Calculated properties

nickel germanide (Pnma), MnP structure with b < a < c, under uniaxial tensile stress in the [100] direction by r²SCAN → elastic strain energy per atom under a tensile strain of 26.2% 178.8 meV/atom, elastic strain energy per atom under a tensile strain of 27.5% 190.0 meV/atom
dried a-SiO2 with strained, exposed Si atoms and 1.4 free OH groups per nm², C atom (bonded to H and 2 C, and to Si of the surface) of intact adsorbed MgCp2, surface concentration Γ = 0.69 nm⁻² by HSE06 ΔSCF on r2SCAN+rVV10 geometries (remark: its lab check passed, but had no case like this; one small patch, and a learned potential made the glass; the surface is metastable, as it has a lower form; partly dissociated, with a bond stretched by over 18%; at best metastable, as a reacted form is lower) → C 1s BE (vs. E_vac of the adsorbate-free surface, one-point calibration to experiment) 290.79 eV
Si2N2O (Cmc21), C on N's site next to N on O's site, charge +1, spin 1/2, about C1 symmetry, nucleus: Si with 1 O at 1.62 Å and 3 N at 1.72 to 1.76 Å, 5.57 Å from the atom with the most spin by HSE → integrated spin magnetization in the atom's Voronoi volume 0.004 electrons, atomic s spin population ρs (PAW sphere) 0.001 electrons, p-orbital spin population in the atom's PAW sphere 0.002 electrons, d contribution to the site's PAW-sphere spin magnetisation 0.001 electrons
4H-SiC(11-20):H surface, reaction Al(CH3)3(g) + H* → Al(CH3)2* + CH4(g) (exchange with a surface group; the two bonds swap partners) at a surface Si atom, computational cell spanning 1.07 nm^2 by HSE06-D3(BJ)//r2SCAN+rVV10 (remark: its k-points omit Γ, so the gap may be too wide) → calculated band gap of the thin slab before the reaction step (surface states included) 4.53 eV, highest occupied level of the slab relative to the vacuum level before the reaction -5.99 eV, slab ε_LUMO referenced to the vacuum level (before reaction) -1.46 eV, calculated electronic gap of the thin slab model with its surface states in the TS structure 4.13 eV, calculated energy gap of the reacted thin slab including surface states once any gaseous product has left 4.06 eV, highest occupied orbital energy E_HOMO of the reacted slab (vacuum level at zero, any gaseous product desorbed) -5.77 eV
zircon-type hafnium silicate, La substitutional on Hf next to an interstitial H atom, ground-state configuration in each charge state by HSEsol (remark: the supercell may bias an open shell's anisotropy; not checked against measurements) → lowest principal value of the elastic dipole tensor for q = +1, EF = E_VBM (positive = expansive) 22.7 eV, intermediate principal value of the force dipole tensor (elastic dipole, positive for dilation of the crystal) in the +1 charge state, EF at the valence band top 28.7 eV, highest principal component of the elastic dipole tensor, P_max (charge state +1, Fermi level at the valence band maximum, positive for expansion of the host) 32.9 eV
H-free amorphous silicon oxycarbide with 9 at.% C (Si42C10O64 model), reaction Si-C + HCl → Si-Cl + H-C of one molecule with one Si-C bond, one typical bond, r(Si–C) = 1.89 Å, CN(attacked Si) = 2 O + 2 C, CN(leaving C) = 4 Si, θ at C = 84°, 103°, 112° relative to the bond by PBE0-D3(BJ) on r2SCAN+rVV10 geometries (remark: not checked against measurements; the glass is a bond-switching model) → energy of the unreacted molecule adjacent to the bond vs. the isolated molecule and guest-free glass 1.50 eV
β-gallium oxide, Ca substitutional on Ga next to a Fe substitutional on Ga, charge -1, spin 5/2, on the Ga site with 6 O at a mean 2.00 Å and the Ga site with 6 O at a mean 2.00 Å, about C1 symmetry, nucleus: Fe with 6 O at 1.88 to 2.13 Å, part of the defect and with the most spin by HSE (remark: transition-metal guests' couplings missed their lab check; the orbital term is left out, and may be large) → ⁵⁷Fe principal HFCC (least of the three by magnitude) -20.6 MHz, principal value of A(⁵⁷Fe) with the middle absolute value -20.8 MHz, principal ⁵⁷Fe hyperfine coupling constant of largest magnitude -20.9 MHz, core-polarization contribution to the ⁵⁷Fe isotropic hyperfine coupling constant -29.8 MHz
amorphous gallium-zinc oxide (1:2 Ga:Zn), metal atom (of those within 4 Å) whose 1s level changes most at an O vacancy (charge +2) by LAK on r2SCAN geometries (remark: such values missed their lab check; a learned potential made the glass; most sites include a lasting rearrangement of the glass) → average magnitude of C_Q(⁶⁷Zn) over 25 such Zn sites 40.7 MHz, min abs(C_Q) of ⁶⁷Zn over 25 sites where the atom is Zn 8.3 MHz, max abs(C_Q) of ⁶⁷Zn over 25 sites where the atom is Zn 59.1 MHz, 1σ dispersion in the magnitude of C_Q (e²qQ/h) for ⁶⁷Zn over 25 zinc sites 15.2 MHz, size of the quadrupole coupling C_Q of ⁶⁷Zn, mean over the 14 sites where it's bonded to 3 O 51.4 MHz, size of the quadrupole coupling C_Q of ⁶⁷Zn, mean over the 11 sites where it's bonded to 4 O 27.0 MHz
monoclinic ZrO2 (P21/c), Mg on Zr's site next to Ta on Zr's site, charge -2, spin 1/2, about C1 symmetry, nucleus: Zr with 7 O at 2.06 to 2.28 Å, 3.45 Å from the atom with the most spin by PBEsol on HSE06 geometries (remark: hardly checked against measurements for such a metal; the isotropic part is numerically unsure by about 3 MHz; the isotropic part lacks core polarization) → isotropic hyperfine parameter a for zirconium-91 -12.9 MHz
vacancy-compensated Na-doped zinc-blende ZnO (4.17% of cation sites substituted, 2.08% of O sites vacant), stress-free, Zn46Na2O47 SQS supercell, one configuration by GGA-PBEsol (remark: not checked against measurements) → lattice parameter a 4.570 Å
clean (100) surface of silicon with p(2×2) ordering of buckled dimers, C atom (in C12H29N3Ta; bonded to 3 H and C; 4.4 Å above the adsorbate-free surface's top heavy atom; one of 5 alike) of reacted Ta(NtBu)(NEt2)3 (split into C12H29N3Ta (on Si) and C4H10N (on Si)), surface concentration Γ = 0.42 nm⁻² by PBEsol ΔSCF on r2SCAN+rVV10 geometries (remark: its lab check passed, but had no case like this; other products may be lower) → C 1s BE (vs. E_vac of the adsorbate-free surface, one-point calibration to experiment) 290.61 eV
heavily carbon-doped AlP (F-43m, 1.5×10²¹ dopant atoms/cm³ on 6.25% of the aluminum sites), periodically doped with neutral impurities, r2SCAN cell parameters from before doping, excluding SOC by LAK on r2SCAN geometries (remark: not checked against measurements) → calculated majority-spin in-gap impurity band centroid above the valence band edge 1.80 eV, calculated low-energy edge of the spin-majority impurity band (IB) in the forbidden gap, measured from the VB top 1.56 eV, calculated upper limit of the majority-spin band of impurity gap states above the valence-band maximum (VBM) 1.89 eV, occupation of the spin-up (majority) impurity band in the bandgap 97 %, proportion of the impurity-induced majority-spin gap states residing on carbon 23 %, projection of the spin-up (majority) in-gap impurity band onto the atoms adjacent to C 43 %
Si2H6 adsorbed on Si-terminated CoSi2(111) precovered with 2.7 (Cp) per nm², 1.49 nm² cell by rev-vdW-DF2 (remark: the search may have missed a lower arrangement of the layer) → q_ads (Bader) 0.00 e, ΔWF on adsorption -0.02 eV, top harmonic vibrational frequency of the adsorbed species 2166 cm⁻¹
amorphous gallium-zinc oxide (2:1 Ga:Zn), Ga atom (bonded to 5 O; 3.55 Å from the defect) at an O vacancy holding one H (charge +1; as H on metal; the missing O was bonded to 2 Ga and 2 Zn; nearest metals Zn at 1.9 Å, Ga at 1.9 Å, Zn at 2.4 Å, Ga at 2.4 Å and Zn at 3.4 Å) by r²SCAN (remark: not checked against measurements; a learned potential made the glass; without the cell's charged background, about 0.2 eV higher per unit of positive charge; with the core hole its sign may differ) → initial-state Ga 1s core-level binding energy shift relative to the Ga average in the defect-free film -0.18 eV, Ga 1s binding energy shift in the initial-state approximation, relative to the same atom without the defect 0.16 eV
parallel bilayer GaSe with AbbA BccB stacking, 4 GPa out-of-plane compression, bottom-to-top site notation, anions capitalized by HSE06 on r2SCAN+rVV10 geometries (remark: not checked against measurements) → electrostatic potential offset Δφ of the upper layer relative to the lower (averaged over atomic positions) -40.5 mV
amorphous In-Ga-Zn-O (In:Ga:Zn = 5:1:6), O vacancy holding two H (charge 0) by r²SCAN (remark: not checked against measurements; a learned potential made the glass; with the core hole its sign may differ; some sites include a lasting rearrangement of the glass) → site-averaged initial-state chemical shift of the O 1s binding energy (mean for neighbouring O atoms up to 4 Å from the defect, relative to their own defect-free values, 6 defect sites) -0.06 eV, initial-state chemical shift of the O 1s binding energy (average for neighbouring O atoms up to 4 Å from the defect, relative to their own defect-free values, lower end of the range over 6 sites) -0.21 eV, O 1s core-level shift ΔEB in the initial-state approximation, averaged over all O within 4 Å of the defect and referenced to those atoms without the defect (highest value among 6 sites) 0.03 eV, site-to-site 1σ variation in the initial-state O 1s CLS for 6 sites, each an average over O within 4 Å of the defect, relative to the same atoms without the defect 0.09 eV
the aqueous oxidation of the Si-Ge bond of SiF3-Ge(GeH3)3 (a cluster model of SiGe) by H2O2, 3 further explicit waters, etchant at 1 mol/L, multistep oxidation by PBE0-D3(BJ)/SMD//B3LYP-D4 (remark: this method missed its lab check; ωB97M-V's barriers for Ge and SiGe are far above those from measured etch rates) → overall free-energy barrier ΔG‡ (25 °C, largest climb from the reactants or any earlier minimum) 48.8 kJ/mol, log10 of the per-bond transition state theory rate in s⁻¹ at 25 °C in 1 M etchant 4.2
a Si dangling bond (backed by three C) near the interface of SiO2 on 4H-SiC(1-100), 0.2 Å into the 4H-SiC from interface 1, total charge 0, reaction: Si• + H2O → Si-OH + H by RPBE (remark: one path at one site in one model; not checked against measurements) → initial-state energy relative to the isolated neutral dangling bond and gas-phase H2O 0.06 eV, energy of the transition state with respect to the neutral dangling bond plus free H2O 1.31 eV
S-covered Cu(100) at a coverage of 11.8 S atoms/nm², starting from the clean surface, in-plane supercell area: 1.01 nm2 by r2SCAN+rVV10 (remark: a rebuilt layer, which a real surface needn't reach) → mean Bader charge on the unmodified surface, lifted Cu bonded to 2 added S -0.02 e, mean Bader charge of lifted surface Cu bonded to 2 S from the added atoms, after modification 0.38 e, bond length d_avg before modification (unbroken backbonds to Cu neighbors, lifted surface Cu coordinated to 2 added S) 2.518 Å, Cu–Cu distance following modification, averaged over the intact back bonds of a lifted surface Cu carrying 2 added S 2.624 Å
diffusion of Ti along the coincidence interface between Ir(111) and N-terminated TiN(111), lattices matched 16:13 by surface cells, in-plane rotation 13.9°, TiN lattice strained to fit by 0.8% and 0.8% by GGA-PBEsol (remark: the same calculation in r2SCAN missed its lab check; an idealized interface) → Q along [-101] (formation + migration) 2.50 eV, Q along [1-21] (formation + migration) 2.50 eV, minimum activation energy over directions, referenced to bulk diffusion -2.30 eV, effective boundary activation energy with segregation, Qgb + E_seg, minus the bulk activation energy (lowest-Q direction) -4.14 eV
TiO(CH3CH(CH3)O)2 adsorbed on the (100) surface of TiN terminated by both N and Ti by rev-vdW-DF2 → d_min(Ti–N), adsorbate Ti to surface N 1.94 Å, minimum Ti(ads)-Ti(surf) bond distance 2.73 Å, d_min(O–Ti), adsorbate O to surface Ti 2.00 Å, intramolecular C–C bond length of the adsorbed species 1.52 Å, largest Ti-O bond length inside the adsorbate 1.97 Å, C–O bond length in the adsorbate 1.43 Å
[Y(C2O4)2(H2O)4]⁻ dissolved in water, dodecahedral, singlet, ligand bound by 4 carboxyl O; ligand, in any protonation state: oxalate by ωB97M-V/SMD//B3LYP-D4 with 12 explicit outer waters → total IAO charge on the outer water molecules -0.13 e
Sn_4 on clean C54 TiSi2(001), most stable flat-lying geometry by r2SCAN+rVV10 (remark: the thin slab distorts; the surface is metastable, as it has a lower form) → shortest Sn-Sn distance in the cluster 2.97 Å, shortest bond length to surface Si 2.60 Å, Q_Bader of the cluster -0.31 e, Σm_Hirshfeld over the cluster atoms (spin only) 0.0 μB, E_adh (vs. isolated cluster at its as-adsorbed geometry, positive if bound) 10.28 eV
amorphous indium-gallium oxide (1:5 In:Ga), Ga atom (bonded to 5 O; 2.76 Å from the defect) at an O vacancy (charge 0; the missing O was bonded to 3 Ga; nearest metals Ga at 1.4 Å, Ga at 1.6 Å, Ga at 2.8 Å, Ga at 3.2 Å and Ga at 3.4 Å) by HSE06 on r2SCAN geometries (remark: such values missed their lab check; a learned potential made the glass) → C_Q(⁷¹Ga) 21.0 MHz